crystal  theory  result
MoB (001) [I4$_{1}$/amd] deposited on Cr$_{2}$AlC (0001) [P6$_{3}$/mmc]  r²SCAN+rVV10  work of separation 5.73 J/m²; shortest distance across 2.02 Å; contact potential -0.0576 eV
Sr$_{2}$Nb$_{2}$O$_{7}$ (010) [Cmc2$_{1}$] covered by Bi$_{2}$Al$_{4}$O$_{9}$ (010) [Pbam]  r²SCAN+rVV10 with HSE06 band edges  valence offset (film less substrate) -0.0294 eV; conduction offset (film less substrate) -0.222 eV